Computed values

MgO (magnesium oxide) (Fm-3m, no. 225), Na-Ga pair (Na_Mg–Ga_Mg), charge 0, atom: Na with 6 O at 2.20 to 2.22 Å, part of the defect
functional: r2SCAN ΔSCF
remark: such values missed their lab check, which had only other elements
Na 1s core-level shift with respect to Na_Mg in the -1 charge state: 0.46 eV
initial-state component of the Na 1s XPS chemical shift, referenced to sodium substituting for magnesium in the -1 charge state: 0.46 eV
final-state screening term in ΔE_B(Na 1s) relative to Na_Mg(q = -1): 0.00 eV